InGa$_{2}$PBi$_{2}$ in I$\bar{4}$m2, under biaxial strain of +3% in the (001) plane, other dimensions fixed
functional: LDA
density of states within about 0.2 eV of the Fermi level: 0.175 states/eV per atom

CoPd2NiGe4 in Pm
functional: PBE
density of states within about 0.2 eV of the Fermi level: 0.309 states/eV per atom

rock-salt TiN in Fm-3m
functional: AM05
density of states within about 0.2 eV of the Fermi level: 0.404 states/eV per atom
mean Fermi velocity: 7.307 10⁵ m/s
shear modulus (Hill average): 198.8 GPa
Young's modulus (Hill average): 489.5 GPa
elastic constant C11: 644.8 GPa
elastic constant C12: 132.6 GPa
expt.: shear modulus = 192 GPa (cubic), Young's modulus = 350 GPa, C11 = 625 GPa (cubic), C12 = 171 GPa (cubic)

hcp Cu, relaxed from hcp
functional: PBE
density of states within about 0.2 eV of the Fermi level: 0.334 states/eV per atom
mean Fermi velocity: 9.582 10⁵ m/s

TaNbC$_{2}$ in R$\bar{3}$m, +1.2% isotropic strain within the (0001) plane
functional: PBE
density of states within about 0.2 eV of the Fermi level: 0.356 states/eV per atom
mean Fermi velocity: 7.129 10⁵ m/s
energy relative to the unstrained cell: 5.903 meV/atom
mean in-plane stress, positive in tension: 6.937 GPa

Hf$_{2}$NbO$_{6}$ in P$\bar{3}$m1
functional: PW91
density of states within about 0.2 eV of the Fermi level: 0.684 states/eV per atom

1T-TiSe2 in P-3m1, at 4.5 GPa
functional: optB88-vdW
density of states within about 0.2 eV of the Fermi level: 0.283 states/eV per atom
mean Fermi velocity: 3.817 10⁵ m/s

Ag$_{3}$GaO$_{3}$ in R32
functional: WC
density of states within about 0.2 eV of the Fermi level: 0.624 states/eV per atom

AlB2-type TiB$_{2}$ in P6/mmm
functional: PBEsol
density of states within about 0.2 eV of the Fermi level: 0.131 states/eV per atom

KNdTe2 in R-3m
functional: PBEsol
density of states within about 0.2 eV of the Fermi level: 1.665 states/eV per atom
mean Fermi velocity: 0.542 10⁵ m/s
spin polarisation near the Fermi level: 99.71 %
largest spin moment on one atom: 2.984 μB

PtMoCSn in P3m1, under an applied pressure of 12 GPa
functional: r2SCAN
density of states within about 0.2 eV of the Fermi level: 0.615 states/eV per atom

Mn2NCl in P-4m2
functional: SCAN
density of states within about 0.2 eV of the Fermi level: 0.695 states/eV per atom
mean Fermi velocity: 2.267 10⁵ m/s
spin polarisation near the Fermi level: -12.17 %
largest spin moment on one atom: 3.134 μB

Al3NPSb in Cm, +1.5% uniaxial strain along [100]
functional: PBEsol+D3
density of states within about 0.2 eV of the Fermi level: 0.166 states/eV per atom

Be$_{3}$ZnO$_{3}$Te in Pm
functional: rSCAN
density of states within about 0.2 eV of the Fermi level: 0.077 states/eV per atom

NiAs-type SnCu, uniaxially strained by -4.5% along [0001], zero transverse strain
functional: r2SCAN+SOC
density of states within about 0.2 eV of the Fermi level: 0.295 states/eV per atom
mean Fermi velocity: 12.08 10⁵ m/s
uniaxial stress, positive in tension: -9.440 GPa

Li4MgPbO4 in C2/m
functional: PBEsol
density of states within about 0.2 eV of the Fermi level: 0.131 states/eV per atom